Simulation summary

lone Bi ad-atom on Cu(100) by RPBE (remark: the same calculation in r2SCAN+rVV10 missed its lab check on metal adatoms) → adsorption energy from the free atom (negative if bound) -2.672 eV
substitutional Ru_Si at the coincidence-site interface of C54-structure TiSi2(001) with TiN(111) terminated by Ti, substituting on the most open Si site, one solute atom per 1.38 nm², matched at 7:19 surface cells, rotated by 4.2°, TiN strained by -3.1% and -3.6%, with a the shortest axis and c the longest by r2SCAN meta-GGA (remark: not checked against measurements; an idealized interface, with no sites tried inside the TiN; may depend strongly on the coverage; the host has moments that may be an artifact; the interface was relaxed in a higher electronic state; the solute relaxes over 1 Å off that site) → segregation energy from a substitutional site in bulk TiSi2 (negative if bound) -1.60 eV
RuAl [Pm-3m], randomly placed Re atoms on Al sites, 11.8 per 100 lattice sites, or 24% of the Al sites by DFT (PBEsol) → density 10.2 g/cm³, volume change from the perfect crystal with as many sites (uncertain by 0.5 points or more) 1.7 %
reaction Mo(CH2CHCH2)Cp(CO)2* + H* → MoCp(CO)2* + CH3CHCH2* on Mo(110) precovered with 4.6 H per nm², cell cross-section 1.75 nm^2 by rev-vdW-DF2 (remark: a lower path, on which other bonds change too, may exist; the barrier may be too low, as DFT didn't follow the whole path; DFT didn't follow the whole path) → Mo-C distance in the transition state (breaking bond) 2.58 Å, C-H distance in the transition state (forming bond) 1.57 Å, magnitude of the transition state's imaginary frequency (rigid slab) 1111 cm-1, net Bader charge on the adsorbate in the transition state -2.81 e, zero-point correction to the forward barrier -0.01 eV
Si [#227], palladium replacing silicon at the Shockley partial of 90° character, Burgers vector 1/6⟨112⟩, line along ⟨110⟩, glide plane (111), core structure: glide set, with the single-period reconstruction, one defect per 15.4 Å of line by r2SCAN meta-GGA → distance from Pd to its nearest atom (in the bulk, charge 0) 2.34 Å, Löwdin charge of Pd (in the bulk, charge 0) 0.38 e, relaxation volume (in the bulk, charge 0) -2.1 Å³
reaction Mo(C6H6)2* → Mo(cyclo[CCHCHCHCHCH])(C6H6)* + H* on Si-terminated Mo5Si3(110) by harmonic transition-state theory on rev-vdW-DF2 (remark: this method missed its lab check on barriers) → log10 of the forward rate constant in s⁻¹ (200 °C) 6.5, log10 of the forward rate constant in s⁻¹ (300 °C) 7.6, log10 of the forward rate constant in s⁻¹ (400 °C) 8.3, log10 of the backward rate constant in s⁻¹ (300 °C, per site at unit coverages) -10.1, log10 of the reaction probability per collision from the gas (300 °C) -0.3
monoclinic ZrO2, Cr_Zr, charge -2, spin 2, about C1 symmetry, nucleus: O with 2 Zr at 1.96 to 1.97 Å, 2.66 Å from the atom with the most spin by DD-PBE0 on HSE06 geometries → isotropic ¹⁷O hyperfine coupling a -4.56 MHz, axial ¹⁷O hyperfine coupling b (A∥ = a + 2b) -0.89 MHz, quadrupole coupling eQVzz/h of ¹⁷O 0.98 MHz, net spin on the atom (in its Voronoi cell) 0.023 electrons
h-BN [P63/mmc], C on B's site next to C on N's site, at the measured lattice, charge 0, C2v symmetry, atom: one of the defect's two C, with 1 C and 2 N as neighbours by r2SCAN meta-GGA → single-atom (Einstein) wavenumber (stiffest axis, with all other atoms held) 1254 cm-1, single-atom (Einstein) wavenumber (middle axis, with all other atoms held) 1094 cm-1, single-atom (Einstein) wavenumber (softest axis, with all other atoms held) 657 cm-1